compound & symmetry & system & theory & remark & surface energy per unit area [J/m2] \\
\hline
Sc3GeN & P4/mbm & (101) surface, 7.1 Å film & r²SCAN & - & 1.56 \\
Al1 Mg2 Na1 S4 & I$\bar{4}$2m, no. 121 & (100) facet, thickness t = 12.0 Å & HSE06 & - & 0.75 \\
K2RuBr6 & C2/m & (110) surface, 11.7 Å film & vdW-DF & doubtful: it includes the strain energy of another functional's geometry & 0.17 \\
Cu2 Ga2 Y1 Zr1 & P$\bar{6}$m2, no. 187 & (11$\bar{2}$0) facet, thickness t = 8.5 Å & PBEsol & - & 1.81 \\
Ir4CuAl5 & P4/mmm & (101) surface, 8.8 Å film & vdW-DF-C09 & doubtful: it includes the strain energy of another functional's geometry & 3.27 \\
Rh3 W1 & P6$_{3}$/mmc, no. 194 & (10$\bar{1}$0) facet, thickness t = 9.4 Å & PET-OMAD-S (machine-learned potential) & - & 2.57 \\
Mg1 Mo2 Si2 & P4/mbm, no. 127 & (100) facet, thickness t = 9.9 Å & HSE06 & doubtful: it includes the strain energy of another functional's geometry & 2.83 \\
Al2 B1 Ga1 N4 & I$\bar{4}$, no. 82 & (100) facet, thickness t = 4.2 Å & r2SCAN+D3(BJ)-ATM & - & 2.28 \\
BaPdCuSi & R3m & (11-20) surface, 8.4 Å film & PBEsol & - & 0.98 \\
Cd2 Hg2 Mg1 Te5 & R3m, no. 160 & (11$\bar{2}$0) facet, thickness t = 9.2 Å & r²SCAN & - & 0.24 \\
Fe2 Ni1 Se4 & C2/m, no. 12 & (001) facet, thickness t = 10.4 Å & PET-OMat-S (machine-learned potential) & - & 0.99 \\
Al2 In1 P2 Sb1 & I$\bar{4}$m2, no. 119 & (100) facet, thickness t = 4.1 Å & LAK & doubtful: it includes the strain energy of another functional's geometry & 0.59 \\
Bi2 Se1 Te2 & P2$_{1}$/m, no. 11 & (001) facet, thickness t = 11.9 Å & LDA & doubtful: it includes the strain energy of another functional's geometry & 0.43 \\
Ba1 Hg2 & Imma, no. 74 & (110) facet, thickness t = 8.6 Å & HSE06 & doubtful: it includes the strain energy of another functional's geometry & 0.52 \\
Ga5 Pt1 Rh4 & P4/mmm, no. 123 & (110) facet, thickness t = 6.2 Å & HSE06 & doubtful: it includes the strain energy of another functional's geometry & 1.49 \\
Cu1 O8 P2 Zn2 & P$\bar{1}$, no. 2 & (001) facet, thickness t = 18.4 Å & PBEsol & - & 0.30 \\
VPd3 & P63/mmc & (0001) surface, 6.6 Å film & r²SCAN & - & 1.64 \\
Co1 Fe4 Ni1 Pd2 & P4mm, no. 99 & (110) facet, thickness t = 9.4 Å & r²SCAN & doubtful: it includes the strain energy of another functional's geometry & 2.11 \\
Sc5Pt4Sn & P4/mmm & (110) surface, 9.2 Å film & PBEsol & - & 1.14 \\
Mo3 Ti1 & Cmmm, no. 65 & (010) facet, thickness t = 9.0 Å & r²SCAN & - & 2.73 \\
Zr2ZnN & R-3m & (11-20) surface, 9.8 Å film & HSE06 & doubtful: it includes the strain energy of another functional's geometry & 1.91 \\
Ag1 Bi1 In1 & F$\bar{4}$3m, no. 216 & (110) facet, thickness t = 4.8 Å & LDA & doubtful: it includes the strain energy of another functional's geometry & 0.62 \\
Ag2 Cu1 Sn1 Te4 & I$\bar{4}$2m, no. 121 & (100) facet, thickness t = 12.2 Å & MACE-MPA-0 (machine-learned potential) & - & 0.35 \\
Al3 As2 Sb1 & P6$_{3}$mc, no. 186 & (10$\bar{1}$0) facet, thickness t = 10.7 Å & MACE-MPA-0+D3(BJ) (machine-learned potential) & - & 0.72 \\